crystal	case	theory	remark	Hf 4f7/2 XPS peak position on a binding-energy scale zeroed at the adsorbate-free surface's vacuum level and calibrated with one measured line [eV]
bare monoclinic HfO2(-111)	surface Hf atom (bonded to 6 O, and to O of the adsorbate; 0.8 Å below the adsorbate-free surface's top heavy atom; one of 2 alike) beside reacted H2O2 (split into HO2 (on Hf) and H (on O)), coverage 0.76 per nm²	PBEsol ΔSCF on r2SCAN+rVV10 geometries	its lab check passed, but had no case like this; its calibration, in a metal, may not carry over; other products may be lower; less sure for a transition metal in a compound	21.19